Calculated properties

Formula	Symmetry	Functional	V/N [Å³ per atom]
Ag2LiPO4	I-4	GGA-PBEsol	12.1